Simulation summary

Crystal, Symmetry, Theory, Result, measured
LiBa4CuO4(CO3)2, "I-42m, #121", r²SCAN, refractive indices for light polarised (across c) 1.943; refractive indices for light polarised (along c) 1.844, -
yttrium oxide hydroxide nitrate, "P21, #4", r²SCAN, refractive indices for light polarised (at θ = 55° from z and φ = 180° from x) 1.676; refractive indices for light polarised (along b) 1.721; refractive indices for light polarised (at θ = 35° from z and φ = 0° from x) 1.730, -
rhombohedral boron nitride, -, r²SCAN, refractive indices for light polarised (across c) 2.121; refractive indices for light polarised (along c) 1.636, "BN (phase not stated): refractive index = 2.16 (in the basal plane, at 540-3540 GHz), refractive index = 2.05 (along c, at 540-3540 GHz)"
CaZn7O8 (calcium zinc oxide), "P3m1, #156", r²SCAN, refractive indices for light polarised (across c) 2.040; refractive indices for light polarised (along c) 2.036, -
wurtzite copper(I) iodide, "P63mc, #186", r2SCAN and r2SCAN+rVV10, refractive indices for light polarised (across c) 2.373; refractive indices for light polarised (along c) 2.403, "CuI (marshite, F-43m): refractive index = 2.34, refractive index = 2.35 (at 589 nm)"
SrBi2Nb2O9, Cmc21, r²SCAN, refractive indices for light polarised (along a) 2.326; refractive indices for light polarised (along b) 2.347; refractive indices for light polarised (along c) 2.321, -
AgAlSnTe4 (silver aluminum tin telluride), "I-4, #82", r2SCAN and r2SCAN+rVV10, refractive indices for light polarised (across c) 3.089; refractive indices for light polarised (along c) 3.129, -
Ba2MoO5 (barium molybdenum oxide), "P1, #1", r²SCAN, refractive indices for light polarised (at θ = 90° from z and φ = −99° from x) 1.795; refractive indices for light polarised (at θ = 89° from z and φ = 171° from x) 1.818; refractive indices for light polarised (at θ = 1° from z and φ = −4° from x) 1.857, -
AgGaSiSe4, "I-4, #82", r²SCAN, refractive indices for light polarised (across c) 2.640; refractive indices for light polarised (along c) 2.632, -
Ag2Al2Te3Se, "C2, #5", r2SCAN and r2SCAN+rVV10, refractive indices for light polarised (at θ = 78° from z and φ = 0° from x) 2.668; refractive indices for light polarised (at θ = 12° from z and φ = 180° from x) 2.710; refractive indices for light polarised (along b) 2.710, -
calcium hexafluoroarsenate, "P-4m2, #115", r2SCAN and r2SCAN+rVV10, refractive indices for light polarised (across c) 1.392; refractive indices for light polarised (along c) 1.389, -
CdAl4As4S, "R3m, #160", r²SCAN, refractive indices for light polarised (across c) 2.765; refractive indices for light polarised (along c) 2.781, -